- Na3Zn4InF12 (Pmc21): r²SCAN+rVV10 net magnetic moment 0.00 μB/atom